{"compound": "Mo₈CrW", "space_group": "P1̄", "method": "r2SCAN", "lattice constant a [Å]": 5.179, "lattice constant b [Å]": 5.183, "lattice parameter c [Å]": 6.260, "density [g cm⁻³]": 10.90, "average nearest-neighbor distance ⟨d_NN⟩ [Å]": 2.686}
{"compound": "PbCd₃Se₂S₂", "space_group": "C2", "system": "+4.5% shear strain between [001] and [010]", "method": "B3LYP", "calculated direct band gap [eV]": 3.060}
{"compound": "NbPtCu₄", "space_group": "F4̄3m", "system": "-1.6% biaxial strain in the (110) plane", "method": "r2SCAN", "DOS within ~0.2 eV of E_F [states/eV per atom]": 0.574, "total energy per atom referenced to zero strain [meV per atom]": 7.510, "mean in-plane stress (negative in compression) [GPa]": -6.005}
{"compound": "VAs", "space_group": "I4₁md", "method": "r2SCAN+rVV10", "volume [Å³ per atom]": 15}